DFT results

SnSi4C in Imm2, P = 12 GPa by HISS => calculated energy band gap 0.00 eV
Ta5W2 in R-3m by PBEsol => bulk modulus B 236 GPa
Ti2WNbC4 in P4mm by r²SCAN+SOC => ΔHf -0.68 eV per atom
K2Ca2AsP in P-4m2 by r2SCAN => electron effective mass 0.30 m_0
Cd6S3Se2Te in P31m by Stillinger-Weber (force field) => lowest zone-centre optic mode frequency (negative when imaginary) 79.46 cm-1
Sc2GeTe4 in C2/m by r2SCAN (remark: without LO-TO splitting) => highest Γ-point phonon frequency 243 cm-1
La3Ga2 in I4/mmm, +3% biaxial strain in the (001) plane by r²SCAN+SOC (remark: doubtful) => E_strain 7.508 meV/atom
SeO2 in P2_12_12_1 by HSE06 => calculated energy band gap 4.73 eV
RaSrSe2 in R-3m by r2SCAN => calculated minimum direct band gap 2.866 eV
NiRh3Al8 in Pm-3m by PET-OMat-S (machine-learned potential) => ΔHf -0.61 eV per atom
Ru3ZnGa2 in P4/mmm by HSE06 => density of states within about 0.2 eV of the Fermi energy 0.874 states/eV per atom, Voigt–Reuss–Hill shear modulus 82.15 GPa, E_VRH 218.4 GPa, second-order elastic constant C11 268.1 GPa, second-order elastic constant C12 198.3 GPa, second-order elastic constant C13 180.3 GPa
BaZnO2 in Cmcm, -1.5% (001) biaxial strain, out-of-plane dimension fixed by M06-SX => calculated minimum direct band gap 4.389 eV
Gd3ZrO in P-4m2 by PBEsol => ΔHf -1.15 eV per atom
In4GaN2Sb3 in R3m by TM (remark: doubtful: it includes the strain energy of another functional's geometry) => ΔHf 0.26 eV per atom
CaPd2Sn in R-3m, +3% uniaxial strain parallel to [1-100] by HSE06 (remark: without LO-TO splitting) => highest Γ-point phonon frequency 218 cm-1
Ta2GeC in P6_3/mmc by r2SCAN => ρ(300 K) 18.3 micro-ohm cm